r2SCAN with a full core hole gives an O atom (of a hydroxyl; neighbours In at 2.06 Å (which has 4 O), In at 2.30 Å (5 O); H at 0.968 Å; 0.97 Å from the defect) at interstitial H (charge +1; as a hydroxyl; nearest metals In at 2.6 Å, In at 2.6 Å, Zn at 3.7 Å, Zn at 3.7 Å and Zn at 3.8 Å) in reduced-density amorphous InGaZnO<sub>4</sub> (ρ = 4.75 g cm⁻³) (remark: such values missed their lab check; a learned potential made the glass) a shift of the onset of the O K-edge absorption (relative to the same atom without the defect) of 1.80 eV and a shift of the centroid of the O K-edge absorption (relative to the same atom without the defect) of 0.82 eV.